DFT results

| formula | system | theory | remark | spin-orbit-induced change in the band-filling energy E$_{F}$ − E$_{c}$ of the undoped host at equivalent rigid-band electron doping [eV] |
|---|---|---|---|---|
| tungsten-doped TiO$_{2}$ in the anatase (I41/amd) structure (W on 3.12% of Ti sites, 9.1×10²⁰ W atoms per cm³) | periodically doped with neutral impurities, r2SCAN cell parameters from before doping | DFT-r2SCAN | not checked against measurements | 0.000 |